Relaxed structures from a DFT study of V at the coincidence interface of Ru(0001) with β-Si3N4(0001)

They can include metastable forms and reference structures, such as a clean host or a free molecule. Learned potentials proposed many of the starting structures, and made any amorphous part.

A periodic cell (N96Ru149Si72V), relaxed in r2SCAN with the first 67 atoms held:
318
Lattice="13.5215 0 0 -6.7608 11.71 0 0 0 24.551" pbc="T T T"
Ru 2.24 0.791 0.638
Ru 4.955 5.45 0.638
Ru -3.128 5.488 0.618
Ru -0.438 5.472 0.638
Ru 6.314 7.772 0.618
Ru -3.189 10.163 0.618
Ru 4.944 0.763 0.735
Ru -0.457 0.888 0.662
Ru -1.814 3.144 0.735
Ru 6.22 3.066 0.662
Ru 9.002 3.11 0.68
Ru 7.588 5.405 0.707
Ru -1.715 7.775 0.707
Ru 0.995 7.759 0.662
Ru 3.627 7.806 0.735
Ru -0.434 10.147 0.68
Ru -5.877 10.243 0.707
Ru 4.95 10.166 0.68
Ru 7.614 0.785 0.839
Ru 10.392 0.82 0.839
Ru 3.578 3.05 0.823
Ru 0.849 3.183 0.823
Ru 2.329 5.48 0.823
Ru -4.508 7.808 0.788
Ru 2.273 10.108 0.839
N 11.282 1.07 21.818
N 2.063 1.39 21.819
N 6.953 1.432 21.818
N 4.525 4.998 21.819
N 0.169 5.326 21.819
N 8.827 5.316 21.804
N -2.257 8.893 21.804
N 2.044 9.211 21.818
N 6.948 9.215 21.804
Si 9.543 3.704 21.879
Si -1.563 5.524 21.944
Si 5.563 6.399 21.944
Si 5.194 9.401 21.879
Si -1.219 10.318 21.879
Si -4.003 11.5 21.944
N 4.497 0.027 22.009
Si 5.221 1.648 21.953
Si -1.186 2.462 21.953
N -2.228 3.9 22.009
Si 2.723 7.603 21.953
N 4.488 7.787 22.009
N 9.013 0.001 23.216
Si 10.805 0.17 23.215
Si 7.971 1.469 23.215
N 8.974 2.833 23.203
N 2.252 3.904 23.213
Si 8.375 6.158 23.232
N -4.508 7.808 23.184
Si -2.761 8.08 23.232
Si 7.904 9.185 23.232
Si 1.502 10.075 23.215
N -0.181 10.261 23.203
N 4.724 10.329 23.203
Si 1.597 2.174 23.281
Si 4.079 4.202 23.281
Si 1.082 5.337 23.281
N -0.166 2.264 23.372
N 4.882 2.631 23.372
N -2.109 6.414 23.38
N 6.606 6.427 23.38
N 2.041 6.818 23.372
N -4.501 10.583 23.38
Ru 10.339 3.92 2.739
Ru 4.984 8.603 2.737
Ru -1.805 10.9 2.737
Ru 0.915 1.542 2.779
Ru 3.594 1.508 2.808
Ru 6.289 1.569 2.789
Ru 11.732 1.577 2.797
Ru -0.492 3.94 2.807
Ru 2.251 3.904 2.822
Ru 4.966 3.925 2.781
Ru 7.65 3.89 2.763
Ru -1.827 6.234 2.844
Ru 0.877 6.244 2.78
Ru 9.011 6.201 2.757
Ru 3.656 6.264 2.809
Ru 6.312 6.269 2.844
Ru -3.117 8.608 2.757
Ru -0.432 8.587 2.763
Ru 2.258 8.566 2.787
Ru 7.623 8.612 2.757
Ru -4.489 10.916 2.844
Ru 6.3 10.945 2.766
Ru 8.992 1.582 2.864
Ru 0.893 10.902 2.864
Ru 3.633 10.938 2.862
Ru 2.248 0.775 4.912
Ru 4.958 0.77 4.935
Ru 7.641 0.777 4.935
Ru 10.366 0.792 4.936
Ru 13.063 0.782 4.926
Ru 0.883 3.112 4.934
Ru 3.614 3.114 4.93
Ru 6.306 3.118 4.928
Ru 9.014 3.14 4.926
Ru 11.705 3.119 4.936
Ru -0.456 5.469 4.911
Ru 2.25 5.477 4.928
Ru 4.96 5.461 4.912
Ru 7.663 5.455 4.908
Ru 10.353 5.453 4.921
Ru -1.803 7.813 4.903
Ru 0.899 7.804 4.926
Ru 3.606 7.814 4.936
Ru 6.3 7.817 4.924
Ru 9.011 7.806 4.903
Ru -3.147 10.145 4.922
Ru -0.473 10.139 4.925
Ru 2.257 10.132 4.931
Ru 4.971 10.134 4.931
Ru 7.648 10.146 4.906
Ru 9.016 6.259 7.045
Ru -3.174 8.582 7.045
Ru 7.67 8.572 7.048
Ru 11.731 1.544 7.111
Ru 0.896 1.568 7.086
Ru 3.606 1.58 7.097
Ru 6.31 1.58 7.093
Ru 9.016 1.565 7.086
Ru -0.436 3.887 7.088
Ru 2.249 3.902 7.051
Ru 4.951 3.897 7.093
Ru 7.669 3.898 7.072
Ru 10.368 3.884 7.075
Ru 0.904 6.241 7.09
Ru 3.585 6.237 7.096
Ru 6.314 6.238 7.083
Ru -1.806 6.251 7.082
Ru -0.457 8.594 7.066
Ru 2.231 8.576 7.091
Ru 4.939 8.588 7.077
Ru -4.518 10.926 7.085
Ru -1.798 10.942 7.073
Ru 0.896 10.931 7.088
Ru 3.605 10.914 7.076
Ru 6.297 10.922 7.07
Ru 10.346 5.464 9.149
Ru -3.159 10.13 9.15
Ru 2.242 0.799 9.164
Ru 4.957 0.849 9.213
Ru 7.659 0.787 9.212
Ru 10.383 0.762 9.229
Ru -1.749 3.069 9.214
Ru 9.022 3.107 9.217
Ru 4.934 5.447 9.165
Ru -0.433 5.45 9.162
Ru 7.723 5.453 9.155
Ru 0.851 7.796 9.244
Ru 3.532 7.77 9.213
Ru 6.316 7.811 9.152
Ru 9.009 7.804 9.231
Ru -1.834 7.86 9.153
Ru 2.234 10.138 9.211
Ru 7.618 10.095 9.154
Ru -0.448 10.152 9.211
Ru 4.944 10.153 9.224
Ru 13.063 0.753 9.263
Ru 0.887 3.082 9.273
Ru 3.63 3.136 9.267
Ru 6.322 3.156 9.251
Ru 2.218 5.477 9.268
Ru -1.847 6.272 11.11
Ru 6.356 6.258 11.109
Ru -4.523 10.877 11.113
Ru 10.502 3.886 11.227
Ru 4.895 8.466 11.22
Ru -1.879 11.034 11.219
V 11.656 1.337 11.348
Ru 9.035 1.534 11.254
Ru 6.421 1.636 11.288
Ru 2.245 3.893 11.263
Ru 7.7 3.99 11.327
Ru 9.032 6.196 11.309
Ru -3.122 8.634 11.31
Ru -0.561 8.56 11.327
Ru 2.114 8.633 11.287
Ru 7.599 8.578 11.313
Ru 3.552 10.9 11.275
Ru 6.375 10.853 11.339
Ru 0.928 10.97 11.261
Ru 0.967 1.505 11.357
Ru 3.57 1.655 11.386
Ru -0.361 3.866 11.386
Ru 4.968 3.987 11.357
Ru 0.817 6.213 11.36
Ru 3.545 6.154 11.385
N 2.106 1.394 13.228
N 4.513 5.038 13.224
N 0.154 5.299 13.227
N 8.673 5.29 13.228
N -2.139 8.773 13.224
N 7.014 9.371 13.223
N 11.367 1.211 13.264
N 6.819 1.392 13.323
Si 5.11 1.556 13.332
Si -1.164 2.652 13.34
Si 9.389 3.731 13.312
Si -1.58 5.596 13.284
Si 5.636 6.392 13.283
Si 2.877 7.564 13.327
N 2.176 9.136 13.316
Si 5.305 9.547 13.302
Si -1.141 10.172 13.308
Si -4.045 11.454 13.282
N 11.149 3.982 13.382
N 4.643 7.893 13.359
N -2.249 11.568 13.357
N 9.035 0.021 14.531
N 2.26 3.913 14.522
Si 10.788 0.28 14.613
Si 7.925 1.401 14.623
Si 1.585 2.301 14.626
Si 3.996 4.125 14.619
Si 1.209 5.312 14.619
Si 8.286 6.212 14.639
N -4.499 7.813 14.577
Si -2.745 7.98 14.638
Si 8.003 9.25 14.638
Si 1.615 10.082 14.621
N -0.161 2.527 14.744
N 4.672 2.5 14.726
N 8.95 2.833 14.708
N -2.038 6.4 14.747
N 6.563 6.391 14.745
N 2.273 6.715 14.721
N -0.143 10.238 14.705
N 4.761 10.388 14.699
N -4.506 10.654 14.747
N 4.527 0.009 16.11
N 11.278 1.071 16.107
N 2.033 1.437 16.103
N 6.98 1.432 16.111
Si 5.228 1.631 16.142
Si 9.507 3.719 16.119
N -2.249 3.904 16.119
N 4.516 4.95 16.098
N 0.235 5.35 16.097
N 8.787 5.335 16.091
Si -1.527 5.52 16.145
Si 5.543 6.392 16.143
Si 2.75 7.626 16.14
N 4.506 7.828 16.107
N -2.237 8.854 16.09
N 2.052 9.245 16.11
N 6.99 9.254 16.089
Si 5.233 9.449 16.111
Si -1.192 10.282 16.115
Si -3.995 11.536 16.145
Si -1.196 2.488 16.154
N 9.02 0.009 17.523
Si 10.777 0.203 17.532
Si 7.973 1.433 17.537
Si 1.546 2.294 17.543
N 2.259 3.911 17.522
Si 4.016 4.1 17.538
Si 1.217 5.338 17.538
Si 8.301 6.197 17.529
N -4.502 7.813 17.517
Si -2.744 8.001 17.527
Si 7.978 9.242 17.527
Si 1.549 10.1 17.537
N 4.751 10.303 17.549
N -0.213 2.466 17.589
N 4.747 2.491 17.58
N 9.002 2.873 17.554
N -2.01 6.389 17.579
N 6.537 6.369 17.578
N 2.244 6.777 17.578
N -0.213 10.268 17.554
N -4.513 10.683 17.578
N 4.508 0.007 19.028
N 11.289 1.041 18.979
N 2.022 1.427 18.985
N 6.985 1.455 18.979
Si 5.224 1.625 19.026
Si -1.205 2.481 19.03
Si 9.516 3.72 18.99
N -2.248 3.91 19.031
N 4.523 4.945 18.983
N 8.778 5.33 18.967
N 0.226 5.354 18.982
Si -1.534 5.525 19.022
Si 5.551 6.384 19.022
Si 2.75 7.621 19.026
N 4.509 7.81 19.026
N -2.236 8.847 18.967
N 2.018 9.231 18.98
N 6.987 9.259 18.965
Si 5.224 9.428 18.986
Si -1.209 10.29 18.989
Si -4.008 11.526 19.023
N 9.015 0.003 20.437
Si 10.778 0.184 20.406
Si 7.977 1.439 20.408
Si 1.541 2.289 20.42
N 9.019 2.869 20.419
N 2.254 3.907 20.441
Si 4.013 4.097 20.417
Si 1.21 5.334 20.418
Si 8.298 6.197 20.398
N -4.507 7.81 20.416
Si -2.751 7.995 20.396
Si 7.976 9.237 20.397
Si 1.529 10.096 20.408
N -0.229 10.283 20.42
N 4.735 10.277 20.418
N -0.215 2.465 20.473
N 4.738 2.489 20.47
N -2.028 6.385 20.466
N 6.541 6.377 20.467
N 2.241 6.766 20.468
N -4.511 10.668 20.466

A periodic cell (N96Ru149Si72V), relaxed in r2SCAN with the first 67 atoms held:
318
Lattice="13.5215 0 0 -6.7608 11.71 0 0 0 24.551" pbc="T T T"
Ru 2.24 0.791 0.638
Ru 4.955 5.45 0.638
Ru -3.128 5.488 0.618
Ru -0.438 5.472 0.638
Ru 6.314 7.772 0.618
Ru -3.189 10.163 0.618
Ru 4.944 0.763 0.735
Ru -0.457 0.888 0.662
Ru -1.814 3.144 0.735
Ru 6.22 3.066 0.662
Ru 9.002 3.11 0.68
Ru 7.588 5.405 0.707
Ru -1.715 7.775 0.707
Ru 0.995 7.759 0.662
Ru 3.627 7.806 0.735
Ru -0.434 10.147 0.68
Ru -5.877 10.243 0.707
Ru 4.95 10.166 0.68
Ru 7.614 0.785 0.839
Ru 10.392 0.82 0.839
Ru 3.578 3.05 0.823
Ru 0.849 3.183 0.823
Ru 2.329 5.48 0.823
Ru -4.508 7.808 0.788
Ru 2.273 10.108 0.839
N 11.282 1.07 21.818
N 2.063 1.39 21.819
N 6.953 1.432 21.818
N 4.525 4.998 21.819
N 0.169 5.326 21.819
N 8.827 5.316 21.804
N -2.257 8.893 21.804
N 2.044 9.211 21.818
N 6.948 9.215 21.804
Si 9.543 3.704 21.879
Si -1.563 5.524 21.944
Si 5.563 6.399 21.944
Si 5.194 9.401 21.879
Si -1.219 10.318 21.879
Si -4.003 11.5 21.944
N 4.497 0.027 22.009
Si 5.221 1.648 21.953
Si -1.186 2.462 21.953
N -2.228 3.9 22.009
Si 2.723 7.603 21.953
N 4.488 7.787 22.009
N 9.013 0.001 23.216
Si 10.805 0.17 23.215
Si 7.971 1.469 23.215
N 8.974 2.833 23.203
N 2.252 3.904 23.213
Si 8.375 6.158 23.232
N -4.508 7.808 23.184
Si -2.761 8.08 23.232
Si 7.904 9.185 23.232
Si 1.502 10.075 23.215
N -0.181 10.261 23.203
N 4.724 10.329 23.203
Si 1.597 2.174 23.281
Si 4.079 4.202 23.281
Si 1.082 5.337 23.281
N -0.166 2.264 23.372
N 4.882 2.631 23.372
N -2.109 6.414 23.38
N 6.606 6.427 23.38
N 2.041 6.818 23.372
N -4.501 10.583 23.38
Ru 10.339 3.921 2.737
Ru 4.985 8.603 2.737
Ru -1.804 10.901 2.737
Ru 0.916 1.546 2.783
Ru 3.595 1.511 2.81
Ru 6.29 1.57 2.788
Ru 11.735 1.58 2.792
Ru -0.49 3.939 2.809
Ru 2.251 3.905 2.825
Ru 4.968 3.927 2.779
Ru 7.65 3.891 2.763
Ru -1.827 6.237 2.843
Ru 0.879 6.245 2.783
Ru 9.012 6.203 2.757
Ru 3.658 6.266 2.807
Ru 6.312 6.271 2.842
Ru -3.116 8.609 2.757
Ru -0.432 8.589 2.764
Ru 2.258 8.568 2.786
Ru 7.625 8.614 2.757
Ru -4.487 10.916 2.842
Ru 6.3 10.947 2.763
Ru 8.994 1.583 2.864
Ru 0.894 10.903 2.864
Ru 3.633 10.94 2.863
Ru 2.251 0.78 4.908
Ru 4.958 0.774 4.935
Ru 7.645 0.78 4.934
Ru 10.368 0.795 4.931
Ru 13.065 0.784 4.92
Ru 0.888 3.119 4.948
Ru 3.614 3.116 4.926
Ru 6.309 3.122 4.928
Ru 9.013 3.144 4.923
Ru 11.705 3.122 4.932
Ru -0.452 5.473 4.907
Ru 2.249 5.481 4.924
Ru 4.96 5.464 4.91
Ru 7.664 5.458 4.906
Ru 10.356 5.454 4.92
Ru -4.509 7.808 4.904
Ru -1.802 7.818 4.903
Ru 0.901 7.807 4.926
Ru 3.608 7.818 4.935
Ru 6.302 7.82 4.921
Ru -3.144 10.146 4.921
Ru -0.472 10.142 4.925
Ru 2.26 10.137 4.933
Ru 4.971 10.134 4.924
Ru 7.65 10.152 4.904
Ru 9.018 6.264 7.045
Ru -3.173 8.586 7.046
Ru 7.673 8.58 7.046
Ru 0.902 1.575 7.096
Ru 3.604 1.586 7.096
Ru 6.314 1.585 7.09
Ru 9.019 1.565 7.089
Ru 11.74 1.555 7.089
Ru -0.434 3.891 7.091
Ru 2.251 3.907 7.06
Ru 4.954 3.902 7.094
Ru 7.67 3.904 7.069
Ru 10.376 3.89 7.075
Ru 0.906 6.244 7.093
Ru 3.587 6.242 7.098
Ru 6.314 6.243 7.081
Ru -1.804 6.256 7.083
Ru -0.454 8.599 7.067
Ru 2.234 8.583 7.09
Ru 4.941 8.591 7.072
Ru -4.516 10.931 7.085
Ru -1.795 10.946 7.071
Ru 0.897 10.936 7.088
Ru 3.603 10.926 7.089
Ru 6.303 10.927 7.068
Ru 10.348 5.475 9.147
Ru -3.154 10.133 9.15
Ru -0.438 0.757 9.239
Ru 2.25 0.814 9.167
Ru 7.663 0.795 9.217
Ru 10.377 0.772 9.214
Ru 4.961 0.855 9.212
Ru -1.74 3.072 9.211
Ru 9.014 3.114 9.212
Ru 6.33 3.162 9.248
Ru -0.429 5.457 9.166
Ru 4.938 5.452 9.164
Ru 7.723 5.459 9.154
Ru 0.857 7.806 9.248
Ru 3.538 7.779 9.214
Ru 6.319 7.817 9.15
Ru 9.01 7.808 9.233
Ru -1.833 7.87 9.152
Ru 2.236 10.146 9.217
Ru 4.941 10.148 9.21
Ru 7.621 10.099 9.152
Ru -0.446 10.159 9.209
V 0.911 3.083 9.322
Ru 3.632 3.137 9.265
Ru 2.214 5.483 9.256
Ru -1.848 6.282 11.111
Ru 6.359 6.266 11.111
Ru -4.521 10.873 11.113
Ru 2.225 3.889 11.245
Ru 10.489 3.918 11.213
Ru 4.897 8.468 11.225
Ru -1.873 11.036 11.218
Ru 11.732 1.426 11.287
Ru 9.04 1.508 11.267
Ru 6.43 1.645 11.288
Ru -0.366 3.891 11.329
Ru 7.685 4.008 11.334
Ru 0.818 6.206 11.348
Ru 9.043 6.191 11.31
Ru -3.122 8.642 11.314
Ru -0.555 8.573 11.325
Ru 7.597 8.598 11.312
Ru 2.128 8.654 11.289
Ru 3.545 10.938 11.265
Ru 6.375 10.86 11.311
Ru 0.928 10.979 11.266
Ru 0.968 1.49 11.352
Ru 3.559 1.663 11.378
Ru 4.977 3.993 11.357
Ru 3.541 6.163 11.376
N 2.12 1.403 13.228
N 4.511 5.028 13.224
N 0.174 5.303 13.226
N 8.671 5.282 13.225
N -2.147 8.766 13.224
N 7.011 9.362 13.231
N 11.303 1.208 13.322
N 6.822 1.382 13.321
Si 5.111 1.549 13.33
Si -1.212 2.598 13.33
Si 9.389 3.722 13.311
Si -1.561 5.582 13.278
Si 5.632 6.381 13.284
Si 2.872 7.555 13.332
N 2.159 9.117 13.323
Si 5.305 9.533 13.312
Si -1.151 10.165 13.311
Si -4.048 11.458 13.283
N 11.152 3.974 13.35
N 4.639 7.881 13.359
N -2.251 11.564 13.357
N 2.26 3.908 14.532
Si 10.766 0.252 14.629
Si 7.921 1.389 14.627
Si 1.577 2.3 14.621
Si 3.994 4.115 14.621
Si 1.213 5.307 14.623
Si 8.284 6.204 14.639
N -4.5 7.804 14.578
Si -2.746 7.966 14.637
Si 8.002 9.243 14.641
Si 1.601 10.065 14.628
N 2.254 11.708 14.554
N -0.172 2.515 14.721
N 4.676 2.493 14.724
N 8.94 2.829 14.707
N -2.035 6.386 14.739
N 6.561 6.381 14.745
N 2.279 6.704 14.728
N -0.155 10.225 14.708
N 4.749 10.364 14.707
N -4.51 10.651 14.745
N 4.521 0.002 16.111
N 11.271 1.056 16.114
N 2.026 1.433 16.099
N 6.976 1.425 16.114
Si 5.225 1.624 16.143
Si -1.201 2.472 16.141
Si 9.503 3.711 16.118
N 11.269 3.893 16.11
N 4.516 4.94 16.099
N 0.233 5.342 16.099
N 8.786 5.328 16.091
Si -1.529 5.508 16.142
Si 5.542 6.381 16.145
Si 2.751 7.616 16.146
N 4.507 7.817 16.113
N -2.241 8.843 16.089
N 2.045 9.23 16.116
N 6.989 9.247 16.092
Si 5.231 9.436 16.118
Si -1.2 10.273 16.118
Si -4 11.533 16.144
N 9.017 0.001 17.531
Si 10.774 0.195 17.539
Si 7.97 1.426 17.539
Si 1.542 2.289 17.539
N 2.256 3.905 17.525
Si 4.013 4.093 17.539
Si 1.215 5.332 17.54
Si 8.3 6.191 17.528
N -4.504 7.807 17.519
Si -2.746 7.993 17.527
Si 7.977 9.237 17.529
Si 1.545 10.092 17.539
N -0.217 2.459 17.581
N 4.744 2.484 17.581
N 8.999 2.867 17.554
N -2.013 6.38 17.576
N 6.537 6.362 17.579
N 2.243 6.769 17.583
N -0.218 10.262 17.554
N 4.748 10.294 17.554
N -4.515 10.679 17.578
N 4.506 0.003 19.029
N 11.288 1.036 18.981
N 2.018 1.423 18.984
N 6.983 1.452 18.981
Si 5.222 1.621 19.026
Si -1.206 2.477 19.026
Si 9.514 3.715 18.989
N -2.249 3.905 19.029
N 4.522 4.94 18.983
N 0.224 5.35 18.983
N 8.778 5.326 18.968
Si -1.536 5.52 19.021
Si 5.55 6.379 19.023
Si 2.749 7.616 19.028
N 4.508 7.805 19.03
N -2.238 8.842 18.966
N 2.015 9.225 18.982
N 6.986 9.255 18.967
Si 5.223 9.422 18.989
Si -1.212 10.285 18.989
Si -4.01 11.524 19.023
N 9.014 0.001 20.44
Si 10.777 0.181 20.407
Si 7.977 1.437 20.408
Si 1.539 2.287 20.418
N 9.019 2.867 20.42
N 2.253 3.905 20.442
Si 4.012 4.095 20.418
Si 1.209 5.332 20.419
Si 8.297 6.195 20.397
N -4.507 7.808 20.418
Si -2.752 7.993 20.396
Si 7.976 9.235 20.398
Si 1.528 10.094 20.408
N -0.231 10.281 20.42
N 4.734 10.274 20.419
N -0.216 2.463 20.471
N 4.737 2.486 20.47
N -2.029 6.382 20.466
N 6.541 6.374 20.467
N 2.24 6.763 20.471
N -4.512 10.666 20.467

A periodic cell (N96Ru149Si72V), relaxed in r2SCAN with the first 67 atoms held:
318
Lattice="13.5215 0 0 -6.7608 11.71 0 0 0 24.551" pbc="T T T"
Ru 2.24 0.791 0.638
Ru 4.955 5.45 0.638
Ru -3.128 5.488 0.618
Ru -0.438 5.472 0.638
Ru 6.314 7.772 0.618
Ru -3.189 10.163 0.618
Ru 4.944 0.763 0.735
Ru -0.457 0.888 0.662
Ru -1.814 3.144 0.735
Ru 6.22 3.066 0.662
Ru 9.002 3.11 0.68
Ru 7.588 5.405 0.707
Ru -1.715 7.775 0.707
Ru 0.995 7.759 0.662
Ru 3.627 7.806 0.735
Ru -0.434 10.147 0.68
Ru -5.877 10.243 0.707
Ru 4.95 10.166 0.68
Ru 7.614 0.785 0.839
Ru 10.392 0.82 0.839
Ru 3.578 3.05 0.823
Ru 0.849 3.183 0.823
Ru 2.329 5.48 0.823
Ru -4.508 7.808 0.788
Ru 2.273 10.108 0.839
N 11.282 1.07 21.818
N 2.063 1.39 21.819
N 6.953 1.432 21.818
N 4.525 4.998 21.819
N 0.169 5.326 21.819
N 8.827 5.316 21.804
N -2.257 8.893 21.804
N 2.044 9.211 21.818
N 6.948 9.215 21.804
Si 9.543 3.704 21.879
Si -1.563 5.524 21.944
Si 5.563 6.399 21.944
Si 5.194 9.401 21.879
Si -1.219 10.318 21.879
Si -4.003 11.5 21.944
N 4.497 0.027 22.009
Si 5.221 1.648 21.953
Si -1.186 2.462 21.953
N -2.228 3.9 22.009
Si 2.723 7.603 21.953
N 4.488 7.787 22.009
N 9.013 0.001 23.216
Si 10.805 0.17 23.215
Si 7.971 1.469 23.215
N 8.974 2.833 23.203
N 2.252 3.904 23.213
Si 8.375 6.158 23.232
N -4.508 7.808 23.184
Si -2.761 8.08 23.232
Si 7.904 9.185 23.232
Si 1.502 10.075 23.215
N -0.181 10.261 23.203
N 4.724 10.329 23.203
Si 1.597 2.174 23.281
Si 4.079 4.202 23.281
Si 1.082 5.337 23.281
N -0.166 2.264 23.372
N 4.882 2.631 23.372
N -2.109 6.414 23.38
N 6.606 6.427 23.38
N 2.041 6.818 23.372
N -4.501 10.583 23.38
Ru 10.342 3.92 2.74
Ru 4.987 8.602 2.736
Ru -1.802 10.901 2.737
Ru 0.917 1.543 2.778
Ru 3.598 1.51 2.807
Ru 6.291 1.571 2.788
Ru 11.733 1.578 2.793
Ru -0.491 3.94 2.807
Ru 2.255 3.905 2.82
Ru 4.97 3.927 2.78
Ru 7.651 3.892 2.762
Ru -1.824 6.237 2.845
Ru 0.88 6.246 2.78
Ru 9.014 6.203 2.758
Ru 3.659 6.266 2.809
Ru 6.314 6.271 2.843
Ru -3.114 8.609 2.758
Ru -0.43 8.588 2.764
Ru 2.26 8.567 2.786
Ru 7.626 8.613 2.757
Ru -4.485 10.917 2.844
Ru 6.302 10.948 2.767
Ru 8.998 1.581 2.868
Ru 0.897 10.904 2.868
Ru 3.634 10.943 2.865
Ru -0.451 0.781 4.921
Ru 2.253 0.779 4.91
Ru 4.962 0.773 4.935
Ru 7.649 0.779 4.933
Ru 0.888 3.116 4.923
Ru 3.619 3.116 4.927
Ru 6.312 3.121 4.927
Ru 9.02 3.145 4.92
Ru 11.707 3.126 4.932
Ru -0.45 5.471 4.91
Ru 2.255 5.481 4.927
Ru 4.965 5.465 4.911
Ru 7.667 5.459 4.906
Ru 10.358 5.453 4.923
Ru -4.506 7.808 4.906
Ru -1.798 7.816 4.904
Ru 0.904 7.807 4.927
Ru 3.611 7.819 4.935
Ru 6.306 7.819 4.922
Ru -3.141 10.148 4.922
Ru -0.469 10.141 4.925
Ru 2.262 10.138 4.93
Ru 4.977 10.137 4.921
Ru 7.653 10.15 4.905
Ru 10.37 0.795 4.952
Ru 2.256 3.906 7.044
Ru 9.024 6.264 7.047
Ru -3.166 8.586 7.048
Ru 7.679 8.577 7.046
Ru 11.735 1.548 7.105
Ru 0.905 1.571 7.093
Ru 3.616 1.585 7.094
Ru 6.32 1.586 7.096
Ru 9.031 1.56 7.104
Ru -0.431 3.892 7.096
Ru 4.96 3.902 7.09
Ru 7.675 3.903 7.073
Ru 10.377 3.884 7.075
Ru 0.913 6.248 7.091
Ru 3.592 6.244 7.093
Ru 6.321 6.244 7.082
Ru -1.796 6.257 7.08
Ru -0.448 8.596 7.068
Ru 2.242 8.585 7.096
Ru 4.945 8.594 7.078
Ru -4.507 10.93 7.082
Ru -1.79 10.947 7.073
Ru 0.908 10.938 7.087
Ru 3.61 10.937 7.094
Ru 6.304 10.929 7.068
Ru 10.355 5.466 9.149
Ru -0.421 0.741 9.24
Ru 2.26 0.808 9.159
Ru 7.668 0.785 9.219
V 10.381 0.782 9.241
Ru 4.966 0.857 9.215
Ru -1.754 3.087 9.208
Ru 9.032 3.114 9.216
Ru 6.329 3.162 9.247
Ru -0.422 5.462 9.163
Ru 4.944 5.454 9.163
Ru 7.727 5.462 9.156
Ru -4.502 7.81 9.235
Ru 0.865 7.805 9.249
Ru 3.545 7.779 9.212
Ru 6.326 7.816 9.151
Ru -1.823 7.867 9.154
Ru -3.147 10.135 9.15
Ru 7.625 10.099 9.151
Ru -0.438 10.159 9.21
Ru 2.24 10.159 9.219
Ru 4.957 10.164 9.217
Ru 0.909 3.094 9.259
Ru 3.639 3.143 9.266
Ru 2.228 5.484 9.265
Ru -1.837 6.278 11.111
Ru 6.366 6.269 11.116
Ru -4.511 10.882 11.108
Ru 9.078 1.504 11.249
Ru 10.503 3.909 11.222
Ru 4.904 8.468 11.219
Ru -1.868 11.039 11.222
Ru 3.567 10.967 11.249
Ru 11.724 1.432 11.259
Ru 0.979 1.514 11.35
Ru 6.44 1.643 11.287
Ru 2.255 3.903 11.261
Ru 7.687 4.009 11.328
Ru 9.047 6.194 11.309
Ru -3.111 8.641 11.311
Ru -0.544 8.567 11.324
Ru 7.605 8.597 11.31
Ru 2.138 8.656 11.286
Ru 6.383 10.86 11.324
Ru 0.937 10.979 11.264
Ru 3.574 1.66 11.382
Ru -0.338 3.903 11.377
Ru 4.979 3.994 11.358
Ru 0.828 6.22 11.357
Ru 3.546 6.169 11.38
N 2.099 1.389 13.221
N 4.507 5.027 13.225
N 0.151 5.296 13.223
N 8.665 5.287 13.226
N -2.157 8.767 13.229
N 7.006 9.37 13.226
N 11.284 1.205 13.304
N 6.812 1.389 13.319
Si 5.104 1.551 13.33
Si -1.22 2.595 13.315
Si 9.376 3.727 13.312
Si -1.584 5.584 13.284
Si 5.626 6.383 13.285
Si 2.861 7.552 13.332
N 2.137 9.107 13.324
Si 5.297 9.532 13.308
Si -1.161 10.162 13.314
Si -4.052 11.45 13.282
N 11.139 3.972 13.359
N 4.63 7.88 13.36
N -2.257 11.565 13.358
N 2.249 3.902 14.52
N 2.244 11.707 14.546
Si 10.756 0.255 14.619
Si 7.912 1.389 14.624
Si 1.562 2.292 14.616
Si 3.985 4.114 14.62
Si 1.2 5.301 14.62
Si 8.276 6.205 14.64
N 9.011 7.806 14.579
Si -2.757 7.969 14.641
Si 7.993 9.244 14.64
Si 1.591 10.062 14.626
N -0.186 2.509 14.715
N 4.665 2.492 14.726
N 8.929 2.829 14.705
N -2.048 6.389 14.745
N 6.553 6.382 14.747
N 2.269 6.697 14.727
N -0.164 10.226 14.709
N 4.739 10.365 14.702
N -4.515 10.648 14.745
N 4.513 0.002 16.112
N 11.261 1.055 16.108
N 2.017 1.431 16.096
N 6.969 1.424 16.113
Si 5.218 1.623 16.143
Si -1.211 2.471 16.137
Si 9.494 3.71 16.116
N 11.26 3.892 16.11
N 4.507 4.94 16.098
N 0.224 5.338 16.098
N 8.779 5.328 16.091
Si -1.538 5.507 16.144
Si 5.533 6.381 16.145
Si 2.741 7.613 16.143
N 4.497 7.816 16.112
N -2.249 8.844 16.092
N 2.036 9.228 16.114
N 6.981 9.248 16.09
Si 5.221 9.437 16.115
Si -1.207 10.274 16.119
Si -4.007 11.532 16.143
N 9.011 0 17.528
Si 10.768 0.194 17.535
Si 7.964 1.425 17.538
Si 1.534 2.287 17.536
N 2.25 3.903 17.521
Si 4.007 4.093 17.539
Si 1.208 5.33 17.538
Si 8.293 6.191 17.528
N 9.011 7.807 17.519
Si -2.752 7.993 17.529
Si 7.97 9.237 17.528
Si 1.539 10.091 17.538
N -0.224 2.458 17.577
N 4.738 2.484 17.582
N 8.993 2.866 17.553
N -2.018 6.38 17.578
N 6.53 6.362 17.578
N 2.236 6.767 17.582
N -0.223 10.262 17.554
N 4.742 10.293 17.552
N -4.522 10.679 17.577
N 4.502 0.003 19.029
N 11.284 1.036 18.979
N 2.014 1.423 18.982
N 6.979 1.451 18.981
Si 5.218 1.62 19.027
Si -1.21 2.476 19.024
Si 9.511 3.715 18.988
N -2.253 3.905 19.028
N 4.518 4.94 18.983
N 0.22 5.349 18.983
N 8.774 5.325 18.967
Si -1.54 5.52 19.023
Si 5.546 6.379 19.023
Si 2.745 7.615 19.026
N 4.504 7.804 19.029
N -2.241 8.842 18.968
N 2.011 9.225 18.981
N 6.981 9.255 18.967
Si 5.218 9.422 18.988
Si -1.215 10.285 18.99
Si -4.014 11.523 19.022
N 9.013 0.001 20.439
Si 10.775 0.182 20.407
Si 7.975 1.437 20.407
Si 1.537 2.286 20.417
N 9.017 2.867 20.419
N 2.252 3.904 20.442
Si 4.01 4.095 20.418
Si 1.208 5.332 20.418
Si 8.296 6.195 20.397
N 9.012 7.808 20.418
Si -2.754 7.993 20.397
Si 7.974 9.235 20.396
Si 1.527 10.094 20.408
N -0.232 10.281 20.419
N 4.732 10.274 20.419
N -0.218 2.462 20.469
N 4.735 2.486 20.471
N -2.031 6.382 20.467
N 6.539 6.374 20.466
N 2.238 6.763 20.471
N -4.514 10.667 20.466
